According to DFT-r2SCAN, Ni5AuSn6 (R-3) (-2.25% biaxial strain in the (0001) plane) has a density of states within about 0.4 eV of the Fermi energy of 0.451 states/eV per atom, a strain-induced change in total energy of 10.44 meV per atom and an average in-plane stress (σ_xx + σ_yy)/2 (tensile > 0) of -4.051 GPa.